With r²SCAN + SOC, we obtain for Ni2GeSe3 (Imm2) an orbital moment of Ni for c-axis magnetisation of 0.041 μ_B and an orbital moment μL of Ni for b-axis magnetisation of 0.049 μ_B.
With r²SCAN + SOC, we obtain for YCr2Si2 (I4/mmm, #139) an orbital moment of Cr for c-axis magnetisation of -0.011 μ_B and an orbital moment per Cr atom (M ∥ a) of -0.012 μ_B.
With r²SCAN + SOC, we obtain for Fe2(C2O4)(HPO4)2·2H2O (P-1, #2) a Fe orbital magnetic moment (spin quantization axis along [1 0.59 −0.32]) of 0.015 μ_B and a Fe orbital magnetic moment (spin quantization axis along [1 −0.32 0.44]) of 0.014 μ_B.
With r²SCAN + SOC, we obtain for FePd6Bi (Fm-3m, #225) a m_orb(Fe) for M ∥ [1 1 −1] of 0.075 μ_B, a m_orb(Pd) for M ∥ [1 1 −1] of 0.020 μ_B and a m_orb(Fe) for M ∥ [1 −1 0] of 0.061 μ_B.
Calculations on FeNi14Zn (Amm2) with r²SCAN + SOC yield an orbital moment μL of Fe for b-axis magnetisation of 0.058 μ_B and an orbital moment of Fe for c-axis magnetisation of 0.056 μ_B.
Calculations on Y2CoPt (Amm2, #38) with r²SCAN + SOC yield an orbital moment of Pt for c-axis magnetisation of 0.018 μ_B, an orbital moment μL of Co for b-axis magnetisation of 0.086 μ_B and an orbital moment μL of Pt for b-axis magnetisation of 0.028 μ_B.
Calculations on VCoPdPt (I-4m2, #119) with r²SCAN + SOC yield an orbital moment of V for c-axis magnetisation of 0.013 μ_B, an orbital moment of Co for c-axis magnetisation of 0.059 μ_B, an orbital moment of Pd for c-axis magnetisation of 0.014 μ_B, an orbital moment per V atom (M ∥ a) of 0.007 μ_B and an orbital moment per Co atom (M ∥ a) of 0.068 μ_B.
Calculations on Ti2Fe3Ge (P63/mmc) with r²SCAN + SOC yield an orbital moment of Ti for c-axis magnetisation of -0.018 μ_B, an orbital moment of Fe for c-axis magnetisation of 0.045 μ_B, an orbital moment per Ti atom (M ∥ a) of -0.027 μ_B and an orbital moment per Fe atom (M ∥ a) of 0.050 μ_B.
Calculations on ScV4Mn5 (P4/mmm, #123) with r²SCAN + SOC yield an orbital moment of Sc for c-axis magnetisation of 0.001 μ_B and an orbital moment per Sc atom (M ∥ a) of 0.002 μ_B.
With r²SCAN + SOC, we obtain for TiFe2Ni (P4/mmm, #123) an orbital moment of Fe for c-axis magnetisation of 0.055 μ_B, an orbital moment per Ti atom (M ∥ a) of -0.016 μ_B and an orbital moment per Fe atom (M ∥ a) of 0.058 μ_B.
With r²SCAN + SOC, we obtain for Zr6FeGa2 (P-62m, #189) a m_orb(Fe) for M ∥ [120] of 0.031 μ_B and an orbital moment of Fe for c-axis magnetisation of 0.034 μ_B.
With r²SCAN + SOC, we obtain for La2MnAuN (P4/mmm, #123) an orbital moment of Mn for c-axis magnetisation of -0.021 μ_B, an orbital moment of Au for c-axis magnetisation of -0.004 μ_B and a m_orb(Mn) for M ∥ [110] of 0.006 μ_B.
Calculations on Cr3PtN (P-4m2, #115) with r²SCAN + SOC yield an orbital moment of Pt for c-axis magnetisation of -0.012 μ_B and an orbital moment per Pt atom (M ∥ a) of 0.002 μ_B.
Calculations on FeCoPt6 (P4/mmm, #123) with r²SCAN + SOC yield an orbital moment per Fe atom (M ∥ a) of 0.041 μ_B, an orbital moment per Co atom (M ∥ a) of 0.034 μ_B, an orbital moment of Fe for c-axis magnetisation of 0.044 μ_B and an orbital moment of Co for c-axis magnetisation of 0.042 μ_B.
With r²SCAN + SOC, we obtain for MnPt2 (Cmcm, #63) an orbital moment per Mn atom (M ∥ a) of 0.042 μ_B and an orbital moment μL of Mn for b-axis magnetisation of 0.034 μ_B.
Calculations on AgMnSnSe4 (Imma, #74) with r²SCAN + SOC yield an orbital moment of Mn for c-axis magnetisation of 0.021 μ_B and an orbital moment per Mn atom (M ∥ a) of 0.014 μ_B.
With r²SCAN + SOC, we obtain for Ti3CrB4 (Pmmm, #47) an orbital moment μL of Cr for b-axis magnetisation of -0.011 μ_B.
With r²SCAN + SOC, we obtain for Cs2TcBrCl5 (I4mm, #107) an orbital moment of Tc for c-axis magnetisation of -0.024 μ_B, an orbital moment of Br for c-axis magnetisation of 0.005 μ_B and an orbital moment per Tc atom (M ∥ a) of -0.004 μ_B.
With r²SCAN + SOC, we obtain for MnH2I2 (C2/m, #12) an orbital moment μL of Mn for b-axis magnetisation of 0.025 μ_B, an orbital moment μL of I for b-axis magnetisation of 0.005 μ_B, a Mn orbital magnetic moment (spin quantization axis along [1 0 0.14]) of 0.025 μ_B and an I orbital magnetic moment (spin quantization axis along [1 0 0.14]) of 0.005 μ_B.
With r²SCAN + SOC, we obtain for FeRhAu2 (P4mm, #99) an orbital moment of Fe for c-axis magnetisation of 0.054 μ_B, an orbital moment of Rh for c-axis magnetisation of 0.053 μ_B, an orbital moment per Fe atom (M ∥ a) of 0.050 μ_B and an orbital moment per Rh atom (M ∥ a) of 0.046 μ_B.
Calculations on Co2Ni3Rh (C2/m, #12) with r²SCAN + SOC yield a Rh orbital magnetic moment (spin quantization axis along [−0.63 0 1]) of 0.058 μ_B and a Rh orbital magnetic moment (spin quantization axis along [0.51 0 1]) of 0.057 μ_B.
Calculations on Sr2Fe2Si2C (C2/m, #12) with r²SCAN + SOC yield a Fe orbital magnetic moment (spin quantization axis along [1 0 −0.03]) of 0.045 μ_B, a Si orbital magnetic moment (spin quantization axis along [1 0 −0.03]) of -0.002 μ_B, a Fe orbital magnetic moment (spin quantization axis along [0.40 0 1]) of 0.020 μ_B and a Si orbital magnetic moment (spin quantization axis along [0.40 0 1]) of -0.001 μ_B.
Calculations on SrNi2AsN (Cmcm) with r²SCAN + SOC yield a Ni orbital magnetic moment (spin quantization axis along [1 0.17 0]) of 0.034 μ_B.
Calculations on TlCrVCl6 (P-31c, #163) with r²SCAN + SOC yield an orbital moment of Cr for c-axis magnetisation of -0.017 μ_B and a m_orb(Cr) for M ∥ [1 −1 0] of -0.018 μ_B.
Calculations on TaFeNiIr (Pmmm, #47) with r²SCAN + SOC yield an orbital moment μL of Ir for b-axis magnetisation of 0.013 μ_B.
With r²SCAN + SOC, we obtain for C18H16MnN5O4 (P-1, #2) a Mn orbital magnetic moment (spin quantization axis along [0.48 0.90 1]) of -0.002 μ_B.
With r²SCAN + SOC, we obtain for Tl2MnGeCl6 (R-3, #148) a Mn orbital magnetic moment (spin quantization axis along [1 0.04 0.01]) of 0.005 μ_B and a Mn orbital magnetic moment (spin quantization axis along [0.45 1 0.36]) of 0.005 μ_B.
With r²SCAN + SOC, we obtain for V2Pd9Bi (P4/mmm, #123) an orbital moment of V for c-axis magnetisation of 0.029 μ_B, an orbital moment of Bi for c-axis magnetisation of 0.004 μ_B and an orbital moment per Bi atom (M ∥ a) of 0.003 μ_B.
With r²SCAN + SOC, we obtain for MnTi2Te6 (C2/m) a Mn orbital magnetic moment (spin quantization axis along [−0.37 0 1]) of 0.062 μ_B and a Ti orbital magnetic moment (spin quantization axis along [−0.37 0 1]) of 0.006 μ_B.
With r²SCAN + SOC, we obtain for Ti5CrSb2 (I4/mcm, #140) an orbital moment per Cr atom (M ∥ a) of -0.016 μ_B.
With r²SCAN + SOC, we obtain for Mg2CrTi3S8 (R-3m, #166) an orbital moment of Cr for c-axis magnetisation of -0.019 μ_B, an orbital moment of Ti for c-axis magnetisation of -0.020 μ_B and an orbital moment per Cr atom (M ∥ a) of -0.017 μ_B.
With r²SCAN + SOC, we obtain for Mn5Ir (Amm2) an orbital moment per Ir atom (M ∥ a) of -0.002 μ_B.